DFT results

[PBEsol] ordered Na0.75Li0.25S [P-6m2]: lowest optical phonon at the zone centre (negative if imaginary) = -48.15 cm⁻¹
[PBEsol] ordered Al0.75In0.25P [P-43m]: calculated band gap = 1.64 eV
[rev-vdW-DF2] (001)-oriented γ-CuTi-type ZrAg surface, 19.6 Å slab: work function = 4.20 eV
[PBEsol] (110)-oriented anatase-type ZrO2 surface, 7.1 Å slab: mean distance to the nearest neighbour = 1.986 Å, distance between the film's outermost nuclei = 5.843 Å, shortest distance between two atoms = 1.924 Å